Simulation summary

SrHg2Ge2 (I4/mmm), on the lattice of SrHg2In2 by rev-vdW-DF2 → lowest optical phonon at the zone centre (negative if imaginary) -39.05 cm⁻¹